Calculated properties

1. monoclinic scandium aluminum gallium nitride (Sc4AlGaN6) (space group C2/m, No. 12): PBE average Ga-site bond length (6 nearest neighbors) 2.173 Å